Computed values

| Compound | System | Method | Remark | Si 2p3/2 binding energy (referenced to the vacuum level of the adsorbate-free surface, calibrated to one measured line) [eV] | Si 2p3/2 CLS relative to the substrate component [eV] |
|---|---|---|---|---|---|
| Si(100)-(2×1), with one H on each dimer atom | surface Si atom (bonded to H and 2 Si, and to S of the adsorbate; 0.1 Å above the adsorbate-free surface's top heavy atom; one of 2 alike) beside adsorbed atomic S, coverage 0.85 per nm² | PBEsol ΔSCF on r2SCAN+rVV10 geometries | its lab check passed, but had no case like this; a bond of the surface opens | 104.75 | 0.76 |